Simulation summary

1. substitutional indium impurity at the a-Ti$_{0.50}$(Si,Ge)0.50-on-Si$_{0.5}$Ge$_{0.5}$ contact (sample 9, atomic plane 3, Si site 2, first shell of 2 Ge and 2 Si): r²SCAN (VASP, relaxed, k points: 6, spin orbit: False) segregation energy ΔE$_{seg}$ vs. bulk -0.667 eV, ΔSBH for electrons 0.463 eV, extra volume due to the impurity atom 4.55 Å³
2. gallium dopant replacing silicon at film site 5, next to 5 Ti and 3 Si atoms, in sample 1 of an amorphous Ti$_{0.50}$Si$_{0.50}$ contact to silicon: r²SCAN (VASP, unrelaxed) segregation energy ΔE$_{seg}$ vs. bulk -0.63 eV, ΔSBH for electrons 0.0173 eV
3. boron dopant occupying void site 1, next to 2 Pt, in the amorphous Pt$_{0.50}$Si$_{0.50}$ layer of a contact to silicon (sample 3): HSE06+SOC segregation energy ΔE$_{seg}$ vs. bulk 0.133 eV, ΔSBH for electrons -0.038 eV
4. Ga for Si in plane 4 (site 1, with 1 Ge and 3 Si as neighbours) at a contact of amorphous Ti0.33(Si,Ge)0.67 on Si0.5Ge0.5, sample 4: r²SCAN (VASP, unrelaxed) segregation energy ΔE$_{seg}$ vs. bulk -0.413 eV, ΔSBH for electrons 0.732 eV
5. S for Si in plane 1 (site 2, with 1 Ti and 4 Si as neighbours) at a contact of amorphous Ti0.33Si0.67 on Si, sample 3: PET-MAD (a learned potential, unrelaxed) segregation energy ΔE$_{seg}$ vs. bulk -1.26 eV
6. In-on-Si defect in atomic layer 3 (site 1, next to 4 Si atoms) of the Si/amorphous Ti$_{0.50}$Si$_{0.50}$ junction, sample 1: PET-MAD (a learned potential, unrelaxed) segregation energy ΔE$_{seg}$ vs. bulk -0.501 eV
7. As for Si in plane 3 (site 1, with 4 Si as neighbours) at a contact of amorphous Co0.50Si0.50 on Si, sample 2: r²SCAN (VASP, relaxed) segregation energy ΔE$_{seg}$ vs. bulk -0.813 eV, ΔSBH for electrons -0.589 eV, extra volume due to the impurity atom 1.94 Å³
8. B-on-Si defect in atomic layer 3 (site 2, next to 4 Si atoms) of the Si/amorphous Ti$_{0.50}$Si$_{0.50}$ junction, sample 10: r²SCAN (our DFT code, unrelaxed) segregation energy ΔE$_{seg}$ vs. bulk -0.453 eV, ΔSBH for electrons 0.580 eV